Calculated properties

compound	space group	theory	result
Ni(OH)Cl	R3m	r²SCAN+U+rVV10	ab-plane effective electron mass 3.5 m_0
CsRb5Bi2	P3m1	r²SCAN+rVV10	ab-plane effective electron mass 0.15 m_0; conduction-band effective mass along c 0.10 m_0
Rb2NpI2Cl4	C2/m	r²SCAN+rVV10	electron effective mass along the b axis 45 m_0
PbLa2Br8	C2/m	r²SCAN+rVV10	conduction-band effective mass at 33° from the c axis 3.7 m_0; electron effective mass along the b axis 4.2 m_0; electron effective mass along an axis tilted 13 degrees from [101] 8.0 m_0
Ra3RhO6	C2/m	r2SCAN	electron effective mass along the b axis 1.3 m_0; conduction-band effective mass at 8° from the c axis 2.1 m_0; mn* at 8° to the bc-plane normal 6.9 m_0
pliniusite (Ca5V3O12F)	-	r2SCAN	ab-plane effective electron mass 27 m_0; conduction-band effective mass along c 5.6 m_0
C14H13N3O2	P-1	r²SCAN+rVV10	electron effective mass at 14° from the b axis 8.9 m_0; electron effective mass in a direction tilted 12 degrees from the perpendicular to the ab plane 11 m_0; electron effective mass at 12° from the a axis 21 m_0
C8H8FNO	Cc	r²SCAN+rVV10	mn* at 2° to the bc-plane normal 0.79 m_0; conduction-band effective mass at 2° from the c axis 1.4 m_0; electron effective mass along the b axis 3.5 m_0
MnMoTeO6	P2_12_12	r²SCAN+U+rVV10	electron effective mass along a 1.0 m_0; electron effective mass along the b axis 1.3 m_0; conduction-band effective mass along c 12 m_0
C24H26Co	P-1	r²SCAN+rVV10	electron effective mass at 4° from the b axis 3.2 m_0; electron effective mass along an axis tilted 4 degrees from [10−1] 7.2 m_0; electron effective mass along an axis tilted 16 degrees from [101] 24 m_0
Mg2Sn3O8	P6_3mc	r2SCAN	ab-plane effective electron mass 0.29 m_0; conduction-band effective mass along c 0.36 m_0
K2SrTiO4	Pmn21	r2SCAN	conduction-band effective mass along c 0.60 m_0; electron effective mass along a 0.65 m_0; electron effective mass along the b axis 0.72 m_0
CrP4O12	P2_1	r²SCAN+U	electron effective mass along an axis tilted 14 degrees from [101] 48 m_0
Li3Tc2O6	C2/m	r2SCAN	electron effective mass at 3° from the a axis 1.1 m_0; electron effective mass along the b axis 2.5 m_0; electron effective mass in a direction tilted 3 degrees from the perpendicular to the ab plane 9.7 m_0
Cs2Tl2ZnF6	C2/m	r2SCAN	mn* at 19° to the bc-plane normal 0.52 m_0; electron effective mass along the b axis 0.86 m_0; conduction-band effective mass at 19° from the c axis 1.8 m_0
La2Se3	Pnma	r²SCAN+rVV10	electron effective mass along the b axis 0.49 m_0; conduction-band effective mass along c 0.55 m_0; electron effective mass along a 0.70 m_0
Li2LaPrO2Se2	P4mm	r2SCAN	ab-plane effective electron mass 0.40 m_0; conduction-band effective mass along c 1.5 m_0
C6H6F4N2O3	P2_1	r²SCAN+rVV10	electron effective mass along the b axis 3.1 m_0; electron effective mass along a 4.3 m_0
K2NaTiF6	Immm	r²SCAN+U	electron effective mass along a 16 m_0; electron effective mass along the b axis 22 m_0
CsAgPuBr5	C2/c	r²SCAN+rVV10	conduction-band effective mass at 5° from the c axis 18 m_0; electron effective mass along the b axis 27 m_0
Al3O4F	Cc	r2SCAN	conduction-band effective mass at 10° from the c axis 0.45 m_0; effective electron mass m*e (⊥ to that direction) 0.41 m_0
Mn2VO4(OH)	Pnma	r²SCAN+U	conduction-band effective mass along c 9.8 m_0; electron effective mass along the b axis 11 m_0; electron effective mass along a 14 m_0
Sr2VF6	P2_1/c	r²SCAN+U	electron effective mass at 7° from the a axis 0.52 m_0; effective electron mass m*e (⊥ to that direction) 0.55 m_0
RbBe2MnCl8	P-1	r²SCAN+U+rVV10	electron effective mass along an axis tilted 10 degrees from [111] 1.2 m_0; electron effective mass along an axis tilted 11 degrees from [10−1] 2.0 m_0; electron effective mass m* along a direction tilted 22° from the reciprocal axis b* 6.2 m_0